Calculated properties

PBEsol+D3(BJ) gives Ag12SnGeS2O16 (I-4m2) (remark: doubtful: it includes the strain energy of another functional's geometry) a ΔE_mix vs. I41/amd Ag6GeSO8 and I41/amd Ag6SnSO8 of 0.309 meV per atom.